Simulation summary

Calculations on tetragonal KCl2 in I4/mmm with HSE06 yield a computed band gap of 3.42 eV. With PBEsol, we obtain for rhombohedral Ho4Ba3O9 in R32 a density of 7.67 g/cm³. With PBE, we obtain for monoclinic Sn2AgSe3 in C2/m a volume of 25.0 Å³/atom. With PBE, we obtain for hexagonal Ag2Mg4La3 in P-62m a magnetic moment of 0.00 μB/atom.